Simulation summary

Q: What does r²SCAN+rVV10 with HSE06 band edges give for a rhombohedral NiS(11-20)/monoclinic Te2O5(001) Schottky contact (remark: this method failed a lab check: a barrier's change between two metals on one substrate)?
A: The n-type Schottky barrier height is 0.29 eV and the p-type Schottky barrier height is 3.05 eV.

Q: What does r²SCAN with HSE06 band edges give for HfRu deposited on 3C-SiC(100) (remark: this method failed its lab check)?
A: The n-type Schottky barrier height is 0.35 eV and the p-type Schottky barrier height is 1.87 eV.

Task: estimate the r²SCAN+rVV10 with HSE06 band edges result for HfO2(001) (tetragonal zirconia type) with a Zn(0001) overlayer.
Answer: n-type Schottky barrier height 1.28 eV

Task: estimate the r²SCAN with HSE06 band edges result for HfGa2 on 6H-SiC(000-1) (remark: this method failed its lab check).
Answer: n-type Schottky barrier height 1.27 eV and p-type Schottky barrier height 1.63 eV

Task: estimate the r²SCAN with hybrid band edges result for the 4H-SiC/a-Ge0.9Al0.1O1.95 interface (remark: a learned potential made the glass; this method failed a lab check: barrier for electrons).
Answer: ΔEc (Ge0.9Al0.1O1.95 relative to 4H-SiC) 0.065 eV

Q: What does r²SCAN+rVV10 with HSE06 band edges give for a hexagonal BaAg5(0001)/cubic BAs(111)B Schottky contact (remark: this method failed a lab check: a barrier's change between two metals on one substrate)?
A: The n-type Schottky barrier height is 0.88 eV and the p-type Schottky barrier height is 0.88 eV.

Task: estimate the r²SCAN with HSE06 band edges result for Ni3Si deposited on Ge(100).
Answer: n-type Schottky barrier height 0.62 eV and p-type Schottky barrier height 0.03 eV

Task: estimate the r²SCAN+rVV10 with HSE06 band edges result for a monoclinic Ni3Sn4(100)/orthorhombic Sr2Ge(001) Schottky contact (remark: this method failed a lab check: a barrier's change between two metals on one substrate).
Answer: n-type Schottky barrier height 0.47 eV and p-type Schottky barrier height 0.31 eV